Calculated properties

Within DFT-r2SCAN, Ti4VN5 [I4/m] is found to have a maximum magnetic moment on an individual atom of 1.43 μ_B, a magnetisation μ0M of 0.00 T, a modulus of the electron spin polarization P(EF) of 0.00 % and a min(E_non-FM) − EFM of -69 meV per magnetic atom.